Simulation summary

Calculations on Cu substituting for Co in ErCoIn5 (P4/mmm) (1 in 4) with PBEsol (remark: doubtful) yield a lattice constant a of 4.531 Å, a lattice constant c of 7.376 Å, a mean distance from the doped site to its 8 nearest neighbours of 2.735 Å and a change in volume per atom of 1.177 %.